DFT results

Al(N(CH₃)₂)2F adsorbed on a (10-11)-oriented, aluminum-terminated Ni₂Al₃ substrate | rev-vdW-DF2 | nearest-neighbor distance from adsorbate Al to surface Al: 2.54 angstrom | closest N(ads)–Al(surf) contact: 2.02 angstrom | Al–N bond distance in the adsorbate: 1.99 angstrom | d_max(C-N) within the adsorbate: 1.49 angstrom | Al–F bond distance in the adsorbate: 1.70 angstrom